DFT results

r2SCAN molecular dynamics predicts that one impact of a neutral 25 eV Ar atom on initially bare TiN(100), after 11.2 exchanges per nm² of N for 2 O (incident along the normal, aimed at a point 0.1 Å from the highest Ti atom, on a line that passes 0.10 Å from Ti at the top and 1.69 Å from O 0.4 Å above the top, slab at 0 K) (remark: not checked against measurements; one trajectory, not a mean) has a kinetic energy of the reflected Ar of 2.81 eV, a share of its energy that the reflected Ar keeps of 11.2 %, an exit angle of the reflected Ar (from the normal) of 12 degrees and a scattering angle of the reflected Ar (from its incident direction) of 168 degrees.

r2SCAN molecular dynamics predicts that one impact of a neutral 15 eV Ar atom on clean W(110) dosed with 14.2 F atoms per nm² (incident along the normal, on a line that passes 1.68 Å from F 1.6 Å above the top and 1.37 Å from F 1.3 Å above the top, slab at 0 K) (remark: not checked against measurements; one trajectory, not a mean) has a kinetic energy of the reflected Ar of 4.88 eV, a share of its energy that the reflected Ar keeps of 32.6 %, an exit angle of the reflected Ar (from the normal) of 13 degrees and a scattering angle of the reflected Ar (from its incident direction) of 167 degrees.